HCHO* → CH₂* + O* on the Si-terminated tetragonal MoSi₂(112) surface by rev-vdW-DF2 (remark: the surface itself rearranges) -> carbon-oxygen distance in the activated complex (bond being broken) 1.99 angstrom, rigid-slab imaginary frequency at the first-order saddle point, given as a positive number 427 cm^-1, net QTAIM charge on the adsorbate in the transition state -1.91 e, ZPE correction to Ea,fwd -0.09 eV